Mg6ZrO8 in Fm-3m by PBEsol+U+D3(BJ)-ATM → bulk modulus 137 GPa
SrTiF6 in R-3m, -1.5% biaxial strain in the (0001) plane by r2SCAN meta-GGA → energy relative to the unstrained cell 2.939 meV/atom, mean in-plane stress, positive in tension -2.560 GPa